When tetragonal Au2MgNi (space group I-4m2) is calculated with r²SCAN (remark: metallic, and in good metals electrons carry most of the heat), the B/G ratio is 3.06, the longitudinal sound velocity vL is 3.91 km/s, the speed of sound (transverse waves) is 1.87 km/s, the vm is 2.10 km/s, the θD is 251 K and the minimum phonon thermal conductivity is 0.69 W m⁻¹ K⁻¹. When tetragonal CGaRuSc2 (space group P4/mmm) is calculated with r²SCAN (remark: metallic, and in good metals electrons carry most of the heat), the B/G ratio is 1.83, the longitudinal sound velocity vL is 6.50 km/s, the speed of sound (transverse waves) is 3.65 km/s, the vm is 4.07 km/s, the θD is 482 K and the minimum phonon thermal conductivity is 1.2 W m⁻¹ K⁻¹. When tetragonal Ba3Cl2O5Y2 (space group I4/mmm) is calculated with r²SCAN, the B/G ratio is 2.07, the longitudinal sound velocity vL is 4.83 km/s, the speed of sound (transverse waves) is 2.62 km/s, the vm is 2.92 km/s, the θD is 319 K and the minimum phonon thermal conductivity is 0.75 W m⁻¹ K⁻¹. We ran r²SCAN on triclinic Li2O6PaW (space group P-1) and found that its B/G ratio is 2.09, its longitudinal sound velocity vL is 5.42 km/s, its speed of sound (transverse waves) is 2.93 km/s, its vm is 3.27 km/s, its θD is 429 K and its minimum phonon thermal conductivity is 1.2 W m⁻¹ K⁻¹.